## O-deficient site (V_O) with 2 H added, close to the a-ZrO2/a-SiO2 interface, distance from interface 1 into the amorphous ZrO2: 1.2 Å
HISS results
remark: one site in one model; the same calculation in HSE06 missed its lab check
(+2/0) charge transition level above the VBM of amorphous ZrO2: 4.02 eV

## missing O atom with F added, near the boundary of amorphous ZrO2 on amorphous Al2O3, distance from interface 1 into the amorphous Al2O3: 0.9 Å
r2SCAN meta-GGA results
remark: one site in one model; the glass itself may hold the carrier; the same calculation in HSE06 missed its lab check
(+1/0) charge transition level above the VBM of amorphous ZrO2: 3.90 eV